We ran DFT-PBEsol on antimony incorporated on the bismuth sublattice (SbBi) in CsLiTlBi [R3m] (1 in 8) and found that its energy of substitution is -0.16 eV.

When platinum incorporated on the palladium sublattice (PtPd) (next to 8 Au and 4 Pd) in Pd3Au4Bi [I4/mmm] (1 in 15) is calculated with DFT-PBEsol, the energy of substitution is 0.34 eV.